When interstitial oxygen near the interface between Si2N2O and Si(001) (within amorphous Si2N2O, 4.4 Å off interface 1, attached to 2 Si in charge state q = 0, to 3 Si in charge state q = -2) is calculated with DFT-HSE06 (remark: one site in one model), the integrated spin density in charge state 0 is 0.00 Bohr magnetons, the shortest bond length of the O atom, to Si, charge state 0 is 1.575 Å and the partial charge of the oxygen atom from intrinsic atomic orbitals, charge state 0 is -0.87 e. We ran PBEsol on rescaled r2SCAN geometries on oxygen trapped by the titanium vacancy in Ti2AlN (space group P63/mmc, #194) (remark: not checked against measurements) and found that its log₁₀(N_vac/N_host) for a trapped O fraction of 0.5 at T = 100 °C is -2.3, its log₁₀(N_vac/N_host) for a trapped O fraction of 0.5 at T = 400 °C is -1.5 and its log₁₀(N_vac/N_host) for a trapped O fraction of 0.5 at T = 800 °C is -1.1. When interstitial Mo in 4H-SiC (space group P63mc) (4H polytype, charge +2, spin 1, about Cs symmetry, nucleus: Mo with 6 C at 2.13 to 2.30 Å and 6 Si at 2.20 to 2.57 Å, part of the defect and with the most spin) is calculated with DD-PBE0 on HSE06 geometries (remark: not checked against measurements; the ground state is unsure), the quadrupole coupling constant e²qQ/h of ⁹⁵Mo is -3.44 MHz. We ran DFT-r2SCAN on the 36 Zn atoms in a-In–Ga–Zn–O with cation ratio In:Ga:Zn = 2:1:3 (quenched structure 7, no defects) (remark: not checked against measurements; a learned potential made the glass) and found that its average initial-state chemical shift in Zn 1s binding energy for the 30 sites that are 4-fold coordinated by oxygen, referenced to the mean over all zinc sites is 0.00 eV and its average initial-state chemical shift in Zn 1s binding energy for the 5 sites that are 5-fold coordinated by oxygen, referenced to the mean over all zinc sites is -0.08 eV. We ran transition-state theory on RPBE with PBEsol's prefactor on a single Zn atom adsorbed on Hf(0001) (remark: the same calculation in r2SCAN+rVV10 missed its lab check on barriers; the slab's magnetism may be an artefact) and found that its k_hop per path along the easiest direction (T = 25 °C) is 6.4e+09 s⁻¹, its k_hop per path along the easiest direction (T = 100 °C) is 2.1e+10 s⁻¹ and its k_hop per path along the easiest direction (T = 250 °C) is 7.9e+10 s⁻¹. When the gas-phase protolysis WF6 + CH3CH2OH → W(CH3CH2O)F5 + HF is calculated with ωB97M-V//ωB97X-D3(BJ) (remark: this method missed its lab check on activation energies), the H(TS) − H(separated reactants) at 298 K on the singlet (S = 0) surface is 50.0 kJ mol⁻¹. When polar Pca2₁ Hf0.75Zr0.25O2 containing Gd on 12.5% of cation sites together with compensating O-site vacancies on 3.12% of O sites (cell relaxed to zero stress, single Hf21Zr7Gd4O62 SQS, lowest-energy polarization inversion path found with no imposed uniformity, 32 f.u.) is calculated with HSE06 on r2SCAN+rVV10 geometries (remark: 4f levels left out), the calculated VBM–CBM gap (at the transition state) is 5.50 eV. When an In atom (bonded to 5 O; 3.56 Å from the defect) at an O vacancy (charge +2; the missing O was bonded to 2 In and 2 Zn; nearest metals Zn at 2.2 Å, In at 2.3 Å, In at 2.5 Å, Zn at 2.5 Å and In at 3.4 Å) in a-In–Ga–Zn–O with cation ratio In:Ga:Zn = 10:1:1 is calculated with DFT-r2SCAN (remark: not checked against measurements; a learned potential made the glass; without the cell's charged background, about 0.2 eV higher per unit of positive charge; with the core hole its sign may differ), the In 1s XPS binding energy shift (initial-state approximation) referenced to the mean of all In sites in the defect-free film is 0.20 eV and the initial-state In 1s core-level binding energy shift relative to the same atom in the defect-free structure is 0.10 eV. When the band of the Si-H stretch of SiH bonded to Ge and two Si (one mode per cell) beside the reacting site before the step PH3(g) → PH2* + H* (at two bonded surface atoms (bare Ge and bare Ge)) on Si(110) slab with H atoms on the remaining surface sites (A_cell = 1.3 nm²) is calculated with DFT-PBEsol, the band position (harmonic approximation) is 2061 cm^-1. When a Mn dopant on a Ga site complexed with an In dopant on a Ga site (Mn_{Ga}–In_{Ga}) in wurtzite GaN (charge -1, spin 5/2, about Cs symmetry, nucleus: Ga with 4 N at 1.91 to 1.96 Å, 3.23 Å from the atom with the most spin, mean of 2 alike) is calculated with r2SCAN on HSE06 geometries, the ⁶⁹Ga quadrupole coupling constant is -11.3 MHz and the net spin within the atom's Voronoi cell is 0.008 electrons. When a Ga atom (with a share of the trapped electrons; neighbours O at 1.87, 1.89 and 1.90 Å; nearest metal Ga at 2.54 Å; 1.51 Å from the defect) at an O vacancy (charge 0; the missing O was bonded to 3 Ga; nearest metals Ga at 1.5 Å, Ga at 1.9 Å, Ga at 2.1 Å, Zn at 3.2 Å and Zn at 3.6 Å) in a-Ga-Zn-O (cation ratio Ga:Zn = 1:1) is calculated with DFT-r2SCAN (remark: a learned potential made the glass; includes a lasting rearrangement of the glass), the ns(defect) − ns(no defect) within the same atom's sphere is 0.07. We ran LDA on r2SCAN+rVV10 geometries on a shorted capacitor of tetragonal (P4mm) PbTiO3 (001) between Ag(001) electrodes (16 cation planes thick, ending in TiO2 below and PbO above, fcc Ag strained to fit the film, abrupt single-domain model, polarized toward the top interface, reached by spontaneous reversal from the opposite polarity) (remark: the same calculation in HSE06 missed its lab check; the electrode is strained by up to 5.0%; sensitive to the k-mesh; a band edge is near the Fermi level in r2SCAN+rVV10, so carriers may spill into the film) and found that its Schottky barrier for electrons ΦBn (P away from the contact) is 0.85 eV, its n-type SBH (polarization into the interface) is 0.03 eV, its depth of the valence-band maximum below the electrode Fermi level (P away from the interface) is 0.74 eV and its hole barrier height for polarization directed toward the interface is 1.56 eV.